Calculated properties

According to GGA-PBEsol, Al4CuRu (I422, tetragonal) has a length of lattice vector a of 5.953 Å, a c lattice constant of 5.116 Å, a theoretical density of 4.993 g/cc, an avg. NN distance rNN of 2.548 Å and a shortest interatomic contact of 2.548 Å.
At the GGA-PBE level, Ge substituting for Sb in B2AsSb (R3m, rhombohedral) (1 of 7 replaced) shows a length of lattice vector a of 3.544 Å, a c lattice constant of 17.50 Å, a ⟨dNN⟩ (dopant site, 4-fold coordination) of 2.103 Å and a volumetric strain based on volume per atom of -2.156 %.
At the GGA-PBE level, the (110) surface of chalcopyrite CuAlSe2 (I-42d) (5.9 Å film) shows a conduction band minimum below the vacuum level of 4.52 eV.
According to revPBE, a neutral B monovacancy in BaB6 (R-3m, rhombohedral) (28-atom supercell at +3% equibiaxial strain parallel to (111), Ba-rich growth conditions) (remark: doubtful: it includes the strain energy of another functional's geometry) has an E_f of 4.00 eV.
At the GGA-PBE level, the (100) surface of ε-Ti2N (P42/mnm) (7.4 Å film) shows an avg. NN distance rNN of 2.044 Å, a height difference between the highest and lowest nuclei in the film of 6.349 Å and a shortest interatomic contact of 1.976 Å.
According to LDA, CeO2 (I41/amd, tetragonal) has a length of lattice vector a of 4.230 Å and a c lattice constant of 11.61 Å.
According to PBE+D3(BJ), ZnGeO3 (C2/c, monoclinic) (remark: doubtful: it includes the strain energy of another functional's geometry) has a formation energy per atom of -1.55 eV per atom.
According to GLLB-SC, Sb2S3 (C2/m, monoclinic) has an electron effective mass m* of 0.51 mₑ.
According to GGA-PBEsol, a (11-20) slab of SrAs2O6 (P-31m, trigonal) (7.4 Å slab) has a conduction band minimum below the vacuum level of 4.65 eV.
According to r²SCAN, WMoN2 (P3m1) has a density of states N(E) averaged over approximately EF ± 0.2 eV of 0.584 states/eV per atom.
According to PBE+D3(BJ), a 2D sheet of GaCuI4 (C2/m, monoclinic) (1-layer) has an avg. NN distance rNN of 2.802 Å, an out-of-plane distance between the outermost atoms of 3.405 Å, a length of lattice vector a of 3.996 Å and a b-axis lattice constant of 6.901 Å.
At the LDA level, a (10-10) slab of BiIn (P63/mmc, hexagonal) (3.6 Å slab) (remark: doubtful: it includes the strain energy of another functional's geometry) shows a surface energy of 0.45 J/m².
At the PET-MAD-S 1.6+D3(BJ) (machine-learned potential) level, KCsBr2 (R-3m, rhombohedral) shows a lowest optical phonon frequency at Γ (imaginary shown as negative) of 63.20 1/cm.
At the RPBE level, Se substituting for I in a sheet of Sc2PCl2I (1 in 4) (remark: doubtful) shows a work function φ of 4.94 eV.
At the GGA-PBEsol level, the (100) surface of PtPdGeSi (Pmn21) (3.6 Å film) shows a work function φ of 4.81 eV.
At the MACE-MPA-0 (machine-learned potential) level, a (10-10) slab of Ti2HfN3 (P-3m1, trigonal) (5.4 Å slab) shows a surface energy of 2.60 J/m².
At the PBE+D3 level, a (001) slab of rock-salt BaSe (Fm-3m, cubic) (16.7 Å slab) shows an ionization potential of 4.24 eV. Measurements on BaSe (cubic, Fm-3m) find an ionisation energy of 4.7 eV (298 K, photoelectric threshold).
At the GGA-PBE level, Ge substituting for Ni in FePtPdNi (Pmmm) (12.5% Ge) shows a density of states N(E) averaged over approximately EF ± 0.4 eV of 0.958 states/eV per atom, a degree of spin polarisation around EF of -57.87 %, a net spin magnetic moment per cell of 36.09 μ_B and a maximum site-projected spin moment of 3.204 μ_B.
At the r²SCAN level, a (110) slab of zircon-type VLaO4 (7.9 Å slab) shows an ionization potential of 7.39 eV.
At the GGA-PBEsol level, I substituting for Se (site 3 of 5) in W4Se5Te3 (P3m1, trigonal) (20% I doping) shows a calculated gap between the highest occupied and lowest unoccupied levels of 0.000 eV.
At the r²SCAN level, Hg3Cd5SSeTe6 (P1, triclinic) shows a volume of 33.2 Å3/atom.
According to WC, Ga4SbP3 (P-43m) has a calculated E_gap of 0.38 eV.
At the SevenNet-0 (machine-learned potential) level, TiZrSrBaO6 (F-43m, cubic) shows a formation energy per atom of -3.20 eV per atom.
At the GGA-PBE level, the (0001) surface of trigonal Te (P3121) (8.0 Å film) (remark: doubtful: it includes the strain energy of another functional's geometry) shows a surface energy of 0.61 J/m².
According to PBEsol+D3, a 2D sheet of In2AsBi (P4mm, tetragonal) (3 monolayers) has a density of states N(E) averaged over approximately EF ± 0.2 eV of 0.298 states/eV per atom.
According to GGA-PBE, F substituting for O (next to 2 Sn) in Ba2TiSnO6 (P4mm) (8.33% F) has a calculated largest energy gap near the Fermi level of 1.438 eV and a calculated gap between the highest occupied and lowest unoccupied levels of 0.000 eV.
At the GGA-PBEsol level, the (100) surface of Ga4AlAs5 (I-4) (9.0 Å film) shows a surface energy of 0.97 J/m².
At the GGA-PBEsol level, a (0001) slab of corundum-type In2O3 (R-3c, rhombohedral) (4.9 Å slab) shows a conduction band minimum below the vacuum level of 4.57 eV. Measurements on In2O3 (Ia-3) find an electron affinity of 4.3 eV.
At the r²SCAN level, Ni substituting for V in V2N3 (P-3m1) (1 in 14) shows a density of states N(E) averaged over approximately EF ± 0.4 eV of 0.435 states/eV per atom.
At the HSE06 level, cubic ZrCaO3 shows a calculated largest energy gap near the Fermi level of 4.893 eV and a calculated gap between the highest occupied and lowest unoccupied levels of 4.893 eV.
At the GGA-PBE level, Ni substituting for Rh in CoRh (R-3m, rhombohedral) (1 of 16 replaced) shows a length of lattice vector a of 2.634 Å, a c lattice constant of 12.71 Å, a ⟨dNN⟩ (dopant site, 12-fold coordination) of 2.592 Å and a volumetric strain based on volume per atom of -0.864 %.
At the GGA-PBEsol level, beta-AlLi shows a volume of 15.9 Å3/atom.